Ca2 O4 Sn1 [Pbam], copper-for-calcium substitution, 1 out of 8
functional: DFT-r2SCAN
total spin moment m_s of the cell: 1 Bohr magnetons
largest local spin magnetic moment μ_spin: 0.661 Bohr magnetons

ordered Hf0.5ZrTi0.5SO3 [C2]
functional: DFT-PBEsol
remark: doubtful: the cell and its end members may not have kept one structure
energy relative to the composition-weighted average of HfZr2TiO8 and HfZr2TiS8 in their C222 forms: 219.9 meV atom⁻¹

TiCo2B4 [Immm], neutral Co vacancy, 35-atom cell, from the pure elements
functional: DFT-r2SCAN
formation energy E_f: 2.31 eV

S4 Sc1 Y4 [I4/m]
functional: BEEF-vdW
DOS within ~0.4 eV of E_F: 0.595 states/eV per atom

As6 B1 Ga1 In4 [P1], neutral gallium-on-indium antisite defect (site 1 of 4), 36 atoms per supercell, pure elements as reference
functional: PET-OMAD-S (machine-learned potential)
formation energy E_f: -0.39 eV

ordered Sn0.25Si0.25Ge0.5 [Imm2], (110) face, slab thickness 3.9 Å, H-passivated
functional: DFT-PBEsol
electron affinity χ: 2.84 eV

Mg2 Sr1 Zn2 [I4/mmm]
functional: DFT-r2SCAN
DOS within ~0.4 eV of E_F: 0.564 states/eV per atom

Bi6 O12 Te1 [R-3], germanium-for-bismuth substitution, x_Ge = 8.33%
functional: DFT-HSE06
computed maximum bandgap in the neighbourhood of the Fermi energy: 1.368 eV
computed highest occupied to lowest unoccupied eigenvalue gap: 1.126 eV
total spin moment m_s of the cell: 1 Bohr magnetons
largest local spin magnetic moment μ_spin: 0.150 Bohr magnetons

AgCu4Zn5 [P4/mmm], (110) surface, 6.0 Å film
functional: DFT-r2SCAN
DOS within ~0.2 eV of E_F: 0.343 states/eV per atom

Ag1 As1 Ca1 O4 [Cmcm], neutral arsenic-on-silver antisite defect, 28 atoms per supercell
functional: DFT-HSE06
computed maximum bandgap in the neighbourhood of the Fermi energy: 1.976 eV
computed highest occupied to lowest unoccupied eigenvalue gap: 1.976 eV
total spin moment m_s of the cell: 2 Bohr magnetons
largest local spin magnetic moment μ_spin: 0.702 Bohr magnetons

6H-BaRuO3 [P63/mmc]
functional: DFT-PBEsol
ΔH_f: -1.89 eV atom⁻¹

SrCu3 [C2/m], La substituting for Sr (20-fold site), 1 in 9
functional: DFT-HSE06
DOS within ~0.4 eV of E_F: 0.374 states/eV per atom

CaPtSn [P-62m], (10-10) surface, 6.4 Å film
functional: DFT-HSE06
remark: doubtful: it includes the strain energy of another functional's geometry
surface energy σ: 0.92 J/m²

Mn1 V4 W3 [P4/mmm], (110) face, 8.5 Å thick film
functional: r²SCAN+rVV10
vacuum work function: 4.91 eV

Mo5 W4 Zr1 [P4/mmm], (110) face, 4.5 Å thick film
functional: DFT-r2SCAN
surface energy σ: 2.91 J/m²

Cu1 Fe1 Pd3 [Cmcm]
functional: DFT-PBEsol
longitudinal sound velocity v_l (polycrystalline): 5.173 km/s
aggregate shear-wave velocity V_S: 2.583 km/s
Debye temperature (elastic): 362.7 K